Calculated properties

According to DFT-PBEsol, the band of the Si-H stretch of SiH bonded to Si (one mode per cell) at the reacting site after the step Si2H5* → SiH* + SiH4(g) (at two bonded surface atoms (Si-Si2H5 and Si-H)) on otherwise H-covered Si(110) (1.3 nm² cell) (remark: the product may have lower forms) has an ω_harm of 2011 cm-1.

According to transition-state theory on PBEsol, a single Ru adatom on Ru(0001) with a 3:1 Ru:Bi mixed surface layer (remark: not checked against measurements; the search for paths was incomplete; a lower route may have been missed; the clean slab's structure differs between functionals; the added element's arrangement is assumed) has a k_hop per path along the easiest direction (T = 25 °C) of 1.5e-05 s⁻¹, a k_hop per path along the easiest direction (T = 100 °C) of 0.047 s⁻¹, a k_hop per path along the easiest direction (T = 250 °C) of 440 s⁻¹ and a k_hop per path along the easiest direction (T = 400 °C) of 71000 s⁻¹.

At the HSE06 ΔSCF on r2SCAN+rVV10 geometries level, a Si atom (in C2H8NOSi; bonded to H, O and N, and to O of the surface) of the adsorbed product of the step O-SiH(NMe2)2* + H2O → O-SiH(NMe2)(OH)* + HNMe2 (earlier: SiH(NMe2)3 binds at O-H and loses NMe2 as HNMe2) on amorphous SiO₂ with a surface OH density of 4.1 nm⁻² (coverage 0.69 × 10¹⁴ cm⁻²) (remark: its lab check passed, but had no case like this; one small patch, and a learned potential made the glass; the surface is metastable, as it has a lower form; the product may have lower forms) shows a Si 2p3/2 binding energy (referenced to the vacuum level of the adsorbate-free surface, calibrated to one measured line) of 107.57 eV and a Si 2p3/2 core-level shift with respect to the substrate line of -1.35 eV.

According to PBE0-D3(BJ)//ωB97X-D3(BJ), the formation of Ga(CH₂)(CH₃)₂ and H₂O from Ga(CH₃)₃ and OH via gas-phase abstraction has an enthalpy of reaction at 298 K of -74.7 kJ mol⁻¹.

At the DFT-r2SCAN level, a Zn atom (bonded to 4 O; 3.77 Å from the defect) at interstitial H (charge -1; as H on metal; nearest metals Zn at 1.7 Å, In at 1.8 Å, In at 2.4 Å, In at 3.1 Å and Zn at 3.6 Å) in amorphous indium gallium zinc oxide with an atomic ratio of In:Ga:Zn = 2:1:2 (remark: not checked against measurements; a learned potential made the glass; usually not the lowest form at this charge; without the cell's charged background, about 0.2 eV higher per unit of positive charge; with the core hole its sign may differ) shows an initial-state ΔBE(Zn 1s) vs. the Zn mean in the defect-free film of 0.08 eV and an initial-state contribution to the Zn 1s binding energy shift, referenced to the same atom with no defect present of -0.18 eV.

According to r2SCAN on r2SCAN+rVV10 geometries, a surface O atom (bonded to 2 Zr; accepting an H bond from O; 0.3 Å below the surface's top heavy atom; one of 4 alike) of hydroxylated monoclinic ZrO₂(001) surface (7.5 bridging OH/nm²) has a ground-state Bader charge of O of -1.24 e and a Bader charge on O in the core-hole state, including the charge of the hole of -0.76 e.

At the rev-vdW-DF2 level, the reaction Ni(EtCp)* + O* → Ni* + cyclo[C(CH2CH3)(O)CHCHCHCH]* on Ni(111) (remark: close to its periodic image, so may depend on the cell's size; DFT didn't follow the whole path) shows a TS Ni···C distance (bond cleavage) of 5.19 Å, a forming C-O bond distance at the TS of 1.87 Å, an abs(ν_imag) at the TS, rigid slab of 305 cm-1, a net Bader charge on the adsorbate in the activated complex of -0.99 e and an E_ZPE(TS) − E_ZPE(IS) of -0.09 eV.

According to r2SCAN-D4/SMD//B3LYP-D4, N(CH₃)₄⁺-assisted Ge–Si cleavage by aqueous OH⁻ in the Ge(SiH₃)(OH)₂-SiH₃ model of SiGe (reactants plus 3 explicit H2O, preformed etchant complex conc. 1 M, associative mechanism) (remark: this method missed its lab check; ωB97M-V's barriers for Ge and SiGe are far above those from measured etch rates) has a Δ‡G at 25 °C (greatest increase from the reactants or any preceding local minimum) of 72.6 kJ mol⁻¹ and a log10(k_Eyring/s⁻¹) per bond at 25 °C with 1 mol/L pre-associated etchant of 0.1.

At the PBE0-D3(BJ) level, the gas-phase reaction Zr(GeH3)Cl3 → ZrCl3 + GeH3 (remark: not checked against measurements) shows a bond dissociation enthalpy at 298 K of 223.9 kJ mol⁻¹ and a ΔS_rxn at 298 K and 1 bar of 155 J/(mol K).

At the ωB97X-D3(BJ) level, gaseous n-C3F7OCF=CF2 (name: perfluoro(propyl vinyl ether)) shows a shortest C–F bond length of 1.316 Å, a largest carbon–fluorine bond length of 1.344 Å, a shortest C–C bond distance of 1.331 Å, a C-C bond length (max.) of 1.561 Å, a shortest C–O bond length of 1.365 Å and a largest carbon–oxygen bond length of 1.379 Å.

At the r2SCAN+rVV10 level, the reaction N-H* + Hf(OiPr)4 → N-Hf(OiPr)3* + iPrOH (Hf(OiPr)4 = tetraisopropoxohafnium) on β-Si₃N₄(0001) surface terminated with 6.0 OH nm⁻² and 6.0 NH nm⁻² (1.50 nm² periodic slab model) (remark: the slab has a lower form) shows a qB(reacting H, TS) from Bader charge analysis of 0.63 e, a qB(reacting Hf, TS) from Bader charge analysis of 2.71 e and a qB(reacting O, TS) from Bader charge analysis of -1.25 e.

At the r2SCAN-D4//rev-vdW-DF2 level, solid Ru(C5H4Cl)(C5H5) (C5H4Cl has SMILES Clc1cc[cH-]c1) (molecular crystal, P21/c, Z = 8 per primitive cell, hypothetical packing taken from the Fe analogue, ordered model of a disordered structure) (remark: the same calculation in rev-vdW-DF2 missed its lab check on differences between like compounds) shows a sublimation energy excluding zero-point and thermal contributions of 79.7 kJ mol⁻¹, an approximate solid-to-gas enthalpy change at 298 K (static energy change − 2RT) of 74.8 kJ mol⁻¹ and a D4 dispersion contribution to the static sublimation energy of 50.9 kJ mol⁻¹.

According to DFT-r2SCAN, Ga on In's site next to N on O's site in bixbyite In2O3 in Ia-3 (charge -1, C1 symmetry) has a N–Ga bond length at the defect of 1.977 Å and a total magnetic moment (spin contribution) of 0 μ_B.

According to optB88-vdW//r2SCAN+rVV10, the reaction Ru(EtCp)(NC4H4) → Ru(EtCp)* + NC4H4* (Ru(EtCp)(NC4H4) = (ethylcyclopentadienyl)(pyrrolyl)ruthenium) on Mo (110), bare (1.12 nm² periodic slab model) (remark: r2SCAN+rVV10 missed its lab check on barriers; a higher saddle may lie on the way; the adsorbed molecule has a nearly broken bond) has an ETS − EIS, with the adsorbed state as initial state (IS) of 0.23 eV.

According to transition-state theory on HSE06-D3(BJ)//r2SCAN+rVV10, the reaction OH* + BuCCH → C6H9* + H2O (BuCCH = 1-hexyne) on OH-terminated amorphous Al₂O₃ (7.2 OH nm⁻²) (1.11 nm² surface unit cell, gas-phase pressure of 10 Pa) (remark: r2SCAN+rVV10 missed its lab check on sticking probabilities; includes a surface proton's move; one patch of a glass that a learned potential made; the slab has a lower form) has an Arrhenius activation energy at 250 °C, relative to the adsorbed state of 1.17 eV and a log10 of the rate constant from the adsorbed state in s⁻¹ at 250 °C of -0.1.

According to rev-vdW-DF2, Sb in place of one Ni atom 1.7 Å below the Ni/Si-terminated NiSi(111) surface (axes b < a < c, Sb relaxes off the site) (remark: a host atom moved far off its site; metastable, as the impurity lies over 1 eV lower away from the site) has a Sb z-coordinate relative to the top atoms of the clean slab (positive towards vacuum) of -0.74 Å, an off-center displacement of Sb of 1.01 Å, a nearest Sb–Si separation of 2.64 Å, a nearest Sb–Ni separation of 2.64 Å, a QTAIM charge of Sb of 0.10 e and a largest host-lattice atomic displacement u_max of 1.26 Å.

At the HSE06 ΔSCF on r2SCAN+rVV10 geometries level, a C atom (bonded to 2 H, O and C) of intact adsorbed EtOH on amorphous InGaZnO₄ with a surface OH density of 6.9 nm⁻² (coverage 0.86 × 10¹⁴ cm⁻²) (remark: not checked against measurements; one small patch, and a learned potential made the glass; the surface is metastable, as it has a lower form) shows a core-level C 1s binding-energy shift (relative to C bonded to 2 H, O and C in gaseous EtOH) of -1.15 eV.

At the DFT (LDA) level, Al₀.₆₇Sc₀.₃₃N (wurtzite), B content 8.33% of cation sites ((0001) film, εxx = εyy = -2%, single SQS cell (Al₂₈Sc₁₆B₄N₄₈), single ferroelectric domain) (remark: not checked against measurements) shows a piezoelectric tensor element e33 of 1.58 C m⁻², a piezoelectric tensor element e31 of -0.90 C m⁻², a piezoelectric tensor element e15 of -0.39 C m⁻² and an e31,f of -1.90 C m⁻².

According to r2SCAN+rVV10, the reaction CH3(g) + H* → CH4(g) (abstraction by a radical) at a surface P atom on H-terminated InP(001)-(2×2) (1 H/dimer, cell area 1.39 nm²) (remark: this method missed its lab check on barriers) has a surface reaction barrier from the adsorbed reactant, E_act of 0.02 eV, an apparent barrier referenced to separated reactants of -0.10 eV, a reverse reaction barrier relative to the adsorbed product state of 1.45 eV and an energetic span of the reaction path, desorption included (largest rise from any state to a later one) of 0.20 eV.

At the RPBE level, Co substituting for Si at the Σ3 (112)[1-10] symmetric tilt grain boundary in fluorite CoSi2 (0.96 solute atoms per nm²) (remark: not checked against measurements) shows a segregation energy from the same sort of site in bulk CoSi₂ (negative if bound) at the most stable site of -0.80 eV.

At the rev-vdW-DF2//r2SCAN+rVV10 level, the etch step COF2(g) → COF (on 1 O and 1 Ti) + F (on 1 Ti) (COF2 breaking its C-F bond) on clean anatase TiO₂(101) surface (lateral cell size: 1.16 nm²) (remark: not checked against measurements) shows an adsorption energy of the pre-reaction complex (negative if exothermic) of -0.52 eV and an energy of the product state with respect to the non-interacting reactants of -1.54 eV.

At the rev-vdW-DF2 on r2SCAN+rVV10 geometries level, the reaction Si-O + H2 → Si-H + H-O of one molecule with one Si-O bond in porous organosilicate glass (SiCOH) with two methyl groups to three Si (modelled as Si27C18O45H54) (at one 1.62 Å bond picked as typical, with the attacked Si bonded to 3 O and 1 C, and the leaving O to 2 Si at an angle of 139° to the bond) (remark: barely checked against measurements; the glass is a bond-switching model; probably about 0.2 eV too low, to judge by coupled cluster on molecules) shows a TS energy (relative to the isolated molecule and bare glass) of 2.66 eV and an activation energy relative to the molecule's lowest-energy state next to the bond of 2.76 eV.

At the r2SCAN+rVV10 level, the reaction [C4H7O]* + Mo(NtBu)2(NMe2)2 → NMe2* + [C4H7O]Mo(NtBu)2(NMe2)* (Mo(NtBu)2(NMe2)2 = bis(tert-butylimido)bis(dimethylamido)molybdenum) at a full inhibitor layer of butanal (bound by butanal → C4H7O* + ½ H2; 4.0 per nm²) on W (110), bare (1.48 nm² periodic slab model) shows a qB(reacting W, TS) from Bader charge analysis of 0.53 e, a qB(reacting O, TS) from Bader charge analysis of -1.22 e, a qB(reacting Mo, TS) from Bader charge analysis of 2.29 e and a qB(reacting N, TS) from Bader charge analysis of -1.17 e.

At the B2GP-PLYP-D3(BJ)//ωB97X-D3(BJ) level, the gas-phase dissociative ionization e⁻ + Zr(OEt)4 → Zr(OEt)3 + OEt⁺ (rearranged) + 2 e⁻ (remark: not checked against measurements) shows a thermochemical onset at 0 K of 11.21 eV.